Simulation summary

Crystal	Case	Functional	Remark	Core-level Mg 2p3/2 binding-energy shift (relative to Mg bonded to 10 C in gaseous MgCp2) [eV]
Ge(100)(2×1) with 0.5 ML OH and 0.5 ML H paired on each dimer, with OH confined to one side of the row	Mg atom (in C5H5Mg; bonded to 5 C, and to 2 O of the surface) of the adsorbed product of the step O-H* + MgCp2 → O-Mg(C5H5)* + CpH, surface coverage 0.78 nm⁻²	HSE06 ΔSCF on r²SCAN+rVV10 geometries	not checked against measurements; the product may have lower forms	-1.51